Simulation summary

Crystal & Symmetry & Functional & Result \\
\hline
orthorhombic potassium perbromate & Pnma & DFT (r2SCAN) & minimum Br–O interatomic distance 1.62 angstrom; minimum K–O interatomic distance 2.77 angstrom \\
hexagonal NaSrBi & P-62m & r2SCAN shifted to the HSE06 gap + SOC & computed absorption onset relative to the band gap 0.25 eV; threshold energy for direct absorption of 10 per micrometer 1.68 eV; α_direct at λ = 589 nm 32 per μm; photovoltaic efficiency limit of a 0.5 μm film from direct optical transitions 6.6 % \\